First-principles data

transition-state theory on optB88-vdW//r²SCAN+rVV10 gives the reaction HfCp(NMe2)3 → C11H22HfN3* + H* (by C-H scission; HfCp(NMe2)3 = (cyclopentadienyl)tris(dimethylamido)hafnium) at a full inhibitor layer of butylphosphonic acid (bound by BuPO3H2 → PC4H10O3* + ½ H2; 5.4 per nm²) on clean copper (111) surface (1.48 nm² surface unit cell, gas-phase pressure of 10 Pa) (remark: not checked against measurements; a surface atom is drawn up, over an unknown barrier; from a constrained structure, not a true saddle; the final products' energy is unknown; the inhibitors move aside, over an unknown barrier; with estimated vibrations) a log10 of the net turnover frequency in s⁻¹ at 150 °C, neglecting competing reactions of -36.8, a log10 of the net turnover frequency in s⁻¹ at 250 °C, neglecting competing reactions of -30.3 and a log10 of the net turnover frequency in s⁻¹ at 350 °C, neglecting competing reactions of -25.8.
transition-state theory on r²SCAN+rVV10 predicts that the reaction HfCpCl3 → C5H4Cl3Hf* + H* (by C-H scission; HfCpCl3 = trichloro(cyclopentadienyl)hafnium) on clean ruthenium (0001) surface (1.01 nm² surface unit cell, gas-phase pressure of 10 Pa) (remark: this method missed its lab check on sticking probabilities; assumes that the H is carried off; the adsorbed molecule has a nearly broken bond) has a log10 of the net turnover frequency in s⁻¹ at 150 °C, neglecting competing reactions of 1.5, a log10 of the net turnover frequency in s⁻¹ at 250 °C, neglecting competing reactions of 3.6, a log10 of the net turnover frequency in s⁻¹ at 350 °C, neglecting competing reactions of 4.0 and a log10 of the net turnover frequency in s⁻¹ at 450 °C, neglecting competing reactions of 4.0.
transition-state theory on HSE06-D3(BJ)//r²SCAN+rVV10 predicts that the reaction [C6H6N]* + HfCl4 → Cl* + [C6H6N]HfCl3 at a full inhibitor layer of aniline (bound by aniline + OH* → C6H6N* + H2O; 4.2 per nm²), less one molecule per cell, on OH-covered Cu2O(100) (5.6 bridging OH per nm²), a model for native Cu oxide (1.43 nm² surface unit cell, gas-phase pressure of 10 Pa) (remark: not checked against measurements; a surface atom is drawn up, over an unknown barrier; from a constrained structure, not a true saddle; the products lie above the transition state; with estimated vibrations) has a log10 of the net turnover frequency in s⁻¹ at 150 °C, neglecting competing reactions of -3.2, a log10 of the net turnover frequency in s⁻¹ at 250 °C, neglecting competing reactions of 0.9 and a log10 of the net turnover frequency in s⁻¹ at 350 °C, neglecting competing reactions of 2.1.
transition-state theory on r²SCAN+rVV10 gives the reaction [C4H9S]* + Zr(NMe2)4 → NMe2* + [C4H9S]Zr(NMe2)3 (Zr(NMe2)4 = tetrakis(dimethylamido)zirconium) at a full inhibitor layer of butanethiol (bound by BuSH → C4H9S* + ½ H2; 5.6 per nm²) on pristine TiN(100) (1.78 nm² surface unit cell, gas-phase pressure of 10 Pa) (remark: not checked against measurements; from a constrained structure, not a true saddle; the final products' energy is unknown; the reference layer relaxed to a lower form; with estimated vibrations) a log10 of the net turnover frequency in s⁻¹ at 150 °C, neglecting competing reactions of -74.4, a log10 of the net turnover frequency in s⁻¹ at 250 °C, neglecting competing reactions of -61.7 and a log10 of the net turnover frequency in s⁻¹ at 350 °C, neglecting competing reactions of -53.0.
transition-state theory on r²SCAN+rVV10 predicts that the reaction Hf(NMe2)4 → C8H23HfN4* + H* (by C-H scission; Hf(NMe2)4 = tetrakis(dimethylamido)hafnium) at a full inhibitor layer of isopropanol (bound by iPrOH → C3H7O* + ½ H2; 4.0 per nm²), less one molecule per cell, on bare W(110) (1.48 nm² cell, gas at 10 Pa) (remark: not checked against measurements; assumes that the H is carried off; from a constrained structure, not a true saddle; with estimated vibrations) has a log10 of the net turnover frequency in s⁻¹ at 150 °C, neglecting competing reactions of -7.8, a log10 of the net turnover frequency in s⁻¹ at 250 °C, neglecting competing reactions of -7.7 and a log10 of the net turnover frequency in s⁻¹ at 350 °C, neglecting competing reactions of -7.5.
transition-state theory on optB88-vdW//r²SCAN+rVV10 gives the reaction SiMe3(NMe2) → SiC4H12N* + CH3* (SiMe3(NMe2) = (dimethylamino)trimethylsilane) on unpassivated a-Al2O3 slab without adsorbates (1.11 nm² surface unit cell, gas-phase pressure of 10 Pa) (remark: r2SCAN+rVV10 missed its lab check on sticking probabilities; one patch of a glass that a learned potential made; with estimated vibrations) a log10 of the net turnover frequency in s⁻¹ at 150 °C, neglecting competing reactions of 0.2, a log10 of the net turnover frequency in s⁻¹ at 250 °C, neglecting competing reactions of 2.4, a log10 of the net turnover frequency in s⁻¹ at 350 °C, neglecting competing reactions of 3.6 and a log10 of the net turnover frequency in s⁻¹ at 450 °C, neglecting competing reactions of 2.7.
transition-state theory on optB88-vdW//r²SCAN+rVV10 gives the reaction N-H* + HfCl4 → N-HfCl3* + HCl at a full inhibitor layer of butyltrihydroxysilane (bound by Si(nBu)(OH)3 + NH2* → SiC4H11O3* + NH3; 3.4 per nm²) on amorphous Si3N4 with 4.3 NH2 and 4.3 NH per nm² (1.16 nm² cell, gas at 10 Pa) (remark: not checked against measurements; an unconfirmed saddle; its edge-sharing tetrahedra may be unusually reactive; one patch of a glass that a learned potential made; the separated products may be too high; the slab has a lower form; with estimated vibrations) a log10 of the net turnover frequency in s⁻¹ at 150 °C, neglecting competing reactions of -17.9, a log10 of the net turnover frequency in s⁻¹ at 250 °C, neglecting competing reactions of -14.8 and a log10 of the net turnover frequency in s⁻¹ at 350 °C, neglecting competing reactions of -12.7.
transition-state theory on rev-vdW-DF2//r²SCAN+rVV10 predicts that the reaction [C4H9S]* + HfCl4 → Cl* + [C4H9S]HfCl3* at a full inhibitor layer of butanethiol (bound by BuSH + OH* → C4H9S* + H2O; 3.1 per nm²), less one molecule per cell, on amorphous Ta2O5 surface bearing 4.7 OH groups per nm² (1.27 nm² surface unit cell, gas-phase pressure of 10 Pa) (remark: not checked against measurements; an unconfirmed saddle; one patch of a glass that a learned potential made; the product can fall back, so it assumes a further step that takes 1 s; the slab has a lower form; with estimated vibrations) has a log10 of the net turnover frequency in s⁻¹ at 150 °C, neglecting competing reactions of -0.6, a log10 of the net turnover frequency in s⁻¹ at 250 °C, neglecting competing reactions of -0.5 and a log10 of the net turnover frequency in s⁻¹ at 350 °C, neglecting competing reactions of -1.1.
transition-state theory on optB88-vdW//r²SCAN+rVV10 gives the reaction N-H* + SiHCl3 → N-SiHCl2* + HCl on amorphous Si2N2O surface model with NH2, OH and NH groups at respective areal densities of 1.7, 3.4 and 3.4 nm⁻² (1.18 nm² surface unit cell, gas-phase pressure of 10 Pa) (remark: r2SCAN+rVV10 missed its lab check on sticking probabilities; includes a surface proton's move; its edge-sharing tetrahedra may be unusually reactive; one patch of a glass that a learned potential made; the product isn't quite the equation's; the slab has a lower form; with estimated vibrations) a log10 of the net turnover frequency in s⁻¹ at 150 °C, neglecting competing reactions of -0.5, a log10 of the net turnover frequency in s⁻¹ at 250 °C, neglecting competing reactions of -0.5, a log10 of the net turnover frequency in s⁻¹ at 350 °C, neglecting competing reactions of -0.5 and a log10 of the net turnover frequency in s⁻¹ at 450 °C, neglecting competing reactions of -0.5.
transition-state theory on r²SCAN+rVV10 gives the reaction O-H* + SiHCl3 → O-SiHCl2* + HCl on dried a-SiO2 with strained, exposed Si sites and 1.4 free OH/nm² (1.45 nm² surface unit cell, gas-phase pressure of 10 Pa) (remark: this method missed its lab check on sticking probabilities; a higher saddle may lie on the way; one patch of a glass that a learned potential made; the slab has a lower form; with estimated vibrations) a log10 of the net turnover frequency in s⁻¹ at 150 °C, neglecting competing reactions of -5.2, a log10 of the net turnover frequency in s⁻¹ at 250 °C, neglecting competing reactions of -4.3, a log10 of the net turnover frequency in s⁻¹ at 350 °C, neglecting competing reactions of -3.7 and a log10 of the net turnover frequency in s⁻¹ at 450 °C, neglecting competing reactions of -3.2.
transition-state theory on HSE06-D3(BJ)//r²SCAN+rVV10 gives the reaction O-H* + HfCp2Cl2 → O-Hf(C5H5)2Cl* + HCl (HfCp2Cl2 = dichlorobis(cyclopentadienyl)hafnium) on amorphous HfO2 surface bearing 6.7 OH groups per nm² (1.19 nm² surface unit cell, gas-phase pressure of 10 Pa) (remark: r2SCAN+rVV10 missed its lab check on sticking probabilities; one patch of a glass that a learned potential made) a log10 of the net turnover frequency in s⁻¹ at 150 °C, neglecting competing reactions of 2.6, a log10 of the net turnover frequency in s⁻¹ at 250 °C, neglecting competing reactions of 4.0, a log10 of the net turnover frequency in s⁻¹ at 350 °C, neglecting competing reactions of 4.0 and a log10 of the net turnover frequency in s⁻¹ at 450 °C, neglecting competing reactions of 4.0.
transition-state theory on ωB97M-V//r²SCAN+rVV10 predicts that the reaction O-[C3H9Si]* + Ru(EtCp)2 → O-Ru(EtCp)* + [C3H9Si]EtCp (Ru(EtCp)2 = bis(ethylcyclopentadienyl)ruthenium) at a full inhibitor layer of (dimethylamino)trimethylsilane (bound by SiMe3(NMe2) + H* → SiC3H9* + C2H7N; 3.4 per nm²) on amorphous TiO2 surface bearing 4.1 OH groups per nm² (1.46 nm² surface unit cell, gas-phase pressure of 10 Pa) (remark: not checked against measurements; a higher saddle may lie on the way; one patch of a glass that a learned potential made; with estimated vibrations) has a log10 of the net turnover frequency in s⁻¹ at 150 °C, neglecting competing reactions of -43.1, a log10 of the net turnover frequency in s⁻¹ at 250 °C, neglecting competing reactions of -35.2 and a log10 of the net turnover frequency in s⁻¹ at 350 °C, neglecting competing reactions of -29.8.
transition-state theory on r²SCAN+rVV10 gives the reaction MoO2(acac)2 → MoO(acac)2* + O* (MoO2(acac)2 = bis(acetylacetonato)dioxomolybdenum) at a full inhibitor layer of aniline (bound by aniline → C6H6N* + ½ H2; 2.6 per nm²) on clean molybdenum (110) surface (1.54 nm² surface unit cell, gas-phase pressure of 10 Pa) (remark: not checked against measurements; from a constrained structure, not a true saddle; the product can fall back, so it assumes a further step that takes 1 s; with estimated vibrations) a log10 of the net turnover frequency in s⁻¹ at 150 °C, neglecting competing reactions of -0.9, a log10 of the net turnover frequency in s⁻¹ at 250 °C, neglecting competing reactions of -1.8 and a log10 of the net turnover frequency in s⁻¹ at 350 °C, neglecting competing reactions of -3.9.
transition-state theory on HSE06-D3(BJ)//r²SCAN+rVV10 predicts that the reaction Mo(MeCp)(CO)2(NO) → Mo(MeCp)(CO)(NO)* + CO (Mo(MeCp)(CO)2(NO) = dicarbonyl(methylcyclopentadienyl)(nitrosyl)molybdenum) on hydroxylated monoclinic ZrO2(-111), with 4.5 bridging OH per nm² (1.33 nm² cell, gas at 10 Pa) (remark: r2SCAN+rVV10 missed its lab check on sticking probabilities; a lower path may exist) has a log10 of the net turnover frequency in s⁻¹ at 150 °C, neglecting competing reactions of -0.1, a log10 of the net turnover frequency in s⁻¹ at 250 °C, neglecting competing reactions of -0.4, a log10 of the net turnover frequency in s⁻¹ at 350 °C, neglecting competing reactions of -0.7 and a log10 of the net turnover frequency in s⁻¹ at 450 °C, neglecting competing reactions of -0.8.
transition-state theory on optB88-vdW//r²SCAN+rVV10 gives the reaction Mo(NMe2)4 → Mo(NMe2)3* + NMe2* (opening one of the surface's Si-Si bonds; Mo(NMe2)4 = tetrakis(dimethylamido)molybdenum) on Si(100)-(2×1), with one H on each dimer atom (1.18 nm² cell, gas at 10 Pa) (remark: r2SCAN+rVV10 missed its lab check on sticking probabilities; a higher saddle may lie on the way; a structure isn't fully relaxed; an electron probably moves on adsorption; an unconfirmed saddle; crowded by its periodic images; the product can fall back, so it assumes a further step that takes 1 s; with estimated vibrations) a log10 of the net turnover frequency in s⁻¹ at 150 °C, neglecting competing reactions of -6.3, a log10 of the net turnover frequency in s⁻¹ at 250 °C, neglecting competing reactions of -7.8, a log10 of the net turnover frequency in s⁻¹ at 350 °C, neglecting competing reactions of -8.8 and a log10 of the net turnover frequency in s⁻¹ at 450 °C, neglecting competing reactions of -9.5.